First-principles data

According to SevenNet-0 (machine-learned potential), Co7Au intermetallic (Fm-3m, no. 225) (remark: doubtful: the cell is unstable against strain in DFT) has a polycrystalline longitudinal elastic wave velocity v_l of 4.965 km s⁻¹, a transverse elastic wave velocity in the polycrystal of 2.317 km s⁻¹ and a Debye temperature Θ_D from the average sound velocity of 339.4 K.
At the PET-OMat-S (machine-learned potential) level, palladium selenide (Pd3Se4) (Fd-3m, no. 227) shows a polycrystalline longitudinal elastic wave velocity v_l of 3.939 km s⁻¹, a transverse elastic wave velocity in the polycrystal of 1.640 km s⁻¹ and a Debye temperature Θ_D from the average sound velocity of 199.0 K.
According to PET-OMat-S (machine-learned potential), LiHfRhPb intermetallic (F-43m, no. 216) has a polycrystalline longitudinal elastic wave velocity v_l of 4.023 km s⁻¹, a transverse elastic wave velocity in the polycrystal of 2.150 km s⁻¹ and a Debye temperature Θ_D from the average sound velocity of 275.7 K.
At the PET-OMAD-S (machine-learned potential) level, potassium silver rhodium chloride (K2AgRhCl6) (Fm-3m, no. 225) shows a polycrystalline longitudinal elastic wave velocity v_l of 3.969 km s⁻¹, a transverse elastic wave velocity in the polycrystal of 1.837 km s⁻¹ and a Debye temperature Θ_D from the average sound velocity of 213.1 K.
At the CHGNet 0.3.0 (machine-learned potential) level, perovskite-type NdRh3B shows a polycrystalline longitudinal elastic wave velocity v_l of 4.343 km s⁻¹, a transverse elastic wave velocity in the polycrystal of 1.639 km s⁻¹ and a Debye temperature Θ_D from the average sound velocity of 222.0 K.
At the PET-OMAD-S (machine-learned potential) level, LiTaOsSn (F-43m) shows a polycrystalline longitudinal elastic wave velocity v_l of 4.519 km s⁻¹, a transverse elastic wave velocity in the polycrystal of 2.277 km s⁻¹ and a Debye temperature Θ_D from the average sound velocity of 304.6 K.
At the PBEsol level, copper nitride (Cu4N) (Pm-3m, no. 221) (at the lattice parameters of Co4N) shows a polycrystalline longitudinal elastic wave velocity v_l of 6.570 km s⁻¹, a transverse elastic wave velocity in the polycrystal of 3.098 km s⁻¹ and a Debye temperature Θ_D from the average sound velocity of 483.7 K.
According to PBEsol, MgMn2SSe2 (Imm2) (on the lattice of MgZn2SSe2) has a polycrystalline longitudinal elastic wave velocity v_l of 4.356 km s⁻¹, a transverse elastic wave velocity in the polycrystal of 1.575 km s⁻¹ and a Debye temperature Θ_D from the average sound velocity of 188.9 K.
According to PET-MAD-S 1.6 (machine-learned potential), barium molybdenum selenide (BaMoSe3) (Pm-3m, no. 221) has a polycrystalline longitudinal elastic wave velocity v_l of 4.031 km s⁻¹, a transverse elastic wave velocity in the polycrystal of 2.074 km s⁻¹ and a Debye temperature Θ_D from the average sound velocity of 235.4 K.
At the EAM (force field) level, Co7Ni intermetallic (Fm-3m, no. 225) shows a polycrystalline longitudinal elastic wave velocity v_l of 5.457 km s⁻¹, a transverse elastic wave velocity in the polycrystal of 2.686 km s⁻¹ and a Debye temperature Θ_D from the average sound velocity of 402.0 K.
According to MACE-MPA-0 (machine-learned potential), Be6CdHgSe8 (F-43m) has a polycrystalline longitudinal elastic wave velocity v_l of 4.646 km s⁻¹, a transverse elastic wave velocity in the polycrystal of 2.470 km s⁻¹ and a Debye temperature Θ_D from the average sound velocity of 300.2 K.
In experiments on Li (P63/mmc), the Debye temperature is 355 K (hcp, calorimetric, low-temperature limit). In experiments on Li (Im-3m), the longitudinal speed of sound is 6.033 km/s and the transverse speed of sound is 2.8 km/s. According to LDA, hcp metallic lithium has a polycrystalline longitudinal elastic wave velocity v_l of 6.536 km s⁻¹, a transverse elastic wave velocity in the polycrystal of 3.549 km s⁻¹ and a Debye temperature Θ_D from the average sound velocity of 442.9 K.